Calculated properties

LDA gives MnP-type WP an electronic DOS in a window of about ±0.2 eV centered on the Fermi energy of 0.424 states/eV per atom.

LDA gives Al$_2$Ga$_3$N$_3$As$_2$ (R3m, No. 160) (remark: doubtful) an electronic DOS in a window of about ±0.2 eV centered on the Fermi energy of 0.196 states/eV per atom.

TPSS gives Nb$_2$W$_3$C$_2$N$_3$ (Pm, No. 6) (+3% biaxial strain in (010), no Poisson relaxation) an electronic DOS in a window of about ±0.2 eV centered on the Fermi energy of 0.172 states/eV per atom.

LDA gives Ge$_4$SnC$_3$ (P3m1, No. 156) an electronic DOS in a window of about ±0.2 eV centered on the Fermi energy of 0.165 states/eV per atom.